Simulation summary

We ran PBEsol on Sr6Sn2O (P2_1/c, No. 14) and found that its a is 7.416 angstrom, its lattice constant b is 7.364 angstrom and its unit-cell parameter c is 12.80 angstrom.
We ran PBEsol+SOC on Ca at the Gd position (CaGd) in cubic Laves phase GdNi2 (x_Ca = 25%) and found that its near-Fermi-level density of states (DOS, window half-width ≈ 0.4 eV) is 0.767 states/eV per atom, its cell spin magnetic moment is 20.93 Bohr magnetons, its largest atomic spin magnetic moment is 6.763 Bohr magnetons and its largest single-atom μ_orb (magnitude) is 0.040 Bohr magnetons.
When Ag2GeSTe2 (Cmc2_1, No. 36) is calculated with HSE12s, the calculated electronic band gap is 0.79 eV.
We ran LDA on the (110) facet of Ag9Cu (P4/mmm, No. 123) (8.1 Å thick film) (remark: doubtful: it includes the strain energy of another functional's geometry) and found that its surface energy γ is 1.30 J/m^2.
We ran PBEsol on a neutral vacancy on the N sublattice (VN) in La2MnZnN (P4/mmm, No. 123) (periodic cell with 30 atoms) and found that its near-Fermi-level density of states (DOS, window half-width ≈ 0.4 eV) is 0.757 states/eV per atom, its cell spin magnetic moment is 0.001 Bohr magnetons and its largest atomic spin magnetic moment is 2.776 Bohr magnetons.
We ran PBEsol on YbPt3 (Pm-3m, No. 221) (remark: doubtful: the cells may be in different spin or electronic states, so their differences needn't come from the stated change) and found that its near-Fermi-level density of states (DOS, window half-width ≈ 0.4 eV) is 4.480 states/eV per atom.
We ran HSE06 on the (110) facet of Ru2ZnAl3 (P4/mmm, No. 123) (8.8 Å thick film) and found that its calculated electronic band gap is 0.00 eV.
We ran HSE06 on the (010) surface of KLiCu2Cl4 (I222) (11.0 Å film) and found that its calculated electronic band gap is 4.10 eV.
We ran vdW-DF3-opt2 on BaSrHfS4 (Cmmm) (remark: doubtful: it includes the strain energy of another functional's geometry) and found that its formation energy is -2.06 eV per atom.
When the (0001) facet of Ca3Mg4 (P6_3/m, No. 176) (13.6 Å thick film) is calculated with HSE06, the work function is 3.17 eV.
We ran rev-vdW-DF2 on a neutral vacancy on the Pt sublattice (VPt) in MoPtNi4 (F-43m, No. 216) (relative to the pure elements, supercell of 24 atoms) (remark: doubtful: it includes the strain energy of another functional's geometry) and found that its E_f is 2.93 eV.
When the (11-20) facet of Y3N2 (R-3m, No. 166) (6.9 Å thick film) is calculated with HSE06 (remark: doubtful: it includes the strain energy of another functional's geometry), the surface energy γ is 1.33 J/m^2.
We ran optB86b-vdW on a sheet of TaWSe4 (Pmma) (2 layers) and found that its near-Fermi-level density of states (DOS, window half-width ≈ 0.2 eV) is 0.534 states/eV per atom.
We ran r2SCAN+SOC on the (001) facet of TiPd2 (I4/mmm, No. 139) (4.3 Å thick film) and found that its work function is 4.75 eV.
We ran WC on Tl2TcCl6 (Fm-3m, No. 225) and found that its near-Fermi-level density of states (DOS, window half-width ≈ 0.4 eV) is 0.824 states/eV per atom.
We ran r2SCAN on Ag5Sn (C2/m, No. 12) (remark: doubtful: two programs disagree under PBEsol) and found that its n(193 nm) is 1.061.
We ran HSE06 on a film, in (100) orientation, of ZrPd2Cu (~8 Å thick ({110} of the parent tetragonal lattice), outermost Cu replaced by Ni) and found that its work function is 4.01 eV.
When Si at the Ga position (SiGa) (next to 1 P and 3 Sb) in Ga4Al2P3Sb3 (Pm, No. 6) (1 of 8 replaced) is calculated with GAM (remark: doubtful), the substitution energy is 0.89 eV.
We ran SCAN+rVV10 on a neutral Sc interstitial (Sc_i) in Sc3Ag3InSe8 (R-3m, No. 166) (periodic cell with 30 atoms) and found that its near-Fermi-level density of states (DOS, window half-width ≈ 0.4 eV) is 0.144 states/eV per atom.
We ran LDA+SOC on a (0001) film of Ir4Co (about 11 Å thick ({111} on the underlying cubic axes), with Pt for the outermost Ir) and found that its total magnetic moment per atom is 0.24 μ_B/atom.
We ran PBEsol on Mn at the Ni position (MnNi) in NiFe (P6_3/mmc, No. 194) (1 of 18 replaced) (remark: doubtful) and found that its cell spin magnetic moment is 55.69 Bohr magnetons.
When the (110) facet of Zr2FeIn (P4/mmm, No. 123) (8.9 Å thick film) is calculated with r2SCAN, the total magnetic moment per atom is 0.15 μ_B/atom.
We ran HSE06 on B at the C position (BC) in Sc8C3Se3O (R-3m, No. 166) (1 of 6 replaced) and found that its near-Fermi-level density of states (DOS, window half-width ≈ 0.4 eV) is 0.261 states/eV per atom.
When Al3GaP2As2 (P-1) is calculated with HSEsol (remark: doubtful: it includes the strain energy of another functional's geometry), the ΔH_mix relative to Ga2PAs (P21/m) and Al2PAs (P21/m) is -4.582 meV/atom.